Q: What does BEEF-vdW give for ordered ZrSe$_{1.5}$Te$_{0.5}$ in P3m1, trigonal?
A: The mean atomic volume is 29.1 Å³/atom.